Calculated properties

O6 Sc1 Y3 [R-3] by WC -> computed energy band gap 4.52 eV
KAgC2N2 [R-3m], -3% uniaxial strain along [1-100], other dimensions held by r2SCAN -> computed direct band gap 3.632 eV
ordered Mg0.25Hg0.25Zn0.5Te [Amm2], +1% biaxial strain in the (010) plane by HSE06 -> computed energy band gap 1.31 eV
Cd3 Se1 Sn1 Te3 [Amm2] by r2SCAN -> enthalpy of formation -0.42 eV per atom
Be1 Hg3 Te4 [R3m] by r2SCAN -> V/N 32.3 Å3/atom
Al1 Ir1 Li1 Nb1 [P-42m], +1.6% biaxial strain in the (100) plane by HSEsol -> computed energy band gap 0.00 eV
Co5 Fe4 [I4/mmm] by r2SCAN -> V/N 11.4 Å3/atom
Nb4VRh5 [P4/mmm] by PBEsol -> enthalpy of formation -0.42 eV per atom